Computed values

## beta-gallium(III) oxide [No. 12], F_O-Li_Ga pair, charge +1, spin 1, on the Ga site with 4 O at a mean 1.84 Å and the O site with 3 Ga at a mean 1.91 Å, about Cs symmetry, nucleus: Ga with 4 O at 1.83 to 1.86 Å, 3.31 Å from the atom with the most spin, mean of 2 alike
PBEsol on HSE06 geometries results
nuclear quadrupole coupling constant (NQCC) of gallium-69: 17.3 MHz
net unpaired spin inside the atomic Voronoi polyhedron: -0.001 electrons

## hexagonal gallium(III) nitride, Be_Ga-Mn_Ga pair, charge +1, spin 1, about Cs symmetry, nucleus: Ga with 4 N at 1.93 to 2.01 Å, 3.2 Å from the atom with the most spin, mean of 2 alike
DD-PBE0 on HSE06 geometries results
nuclear quadrupole coupling constant (NQCC) of gallium-69: 21.6 MHz
net unpaired spin inside the atomic Voronoi polyhedron: 0.008 electrons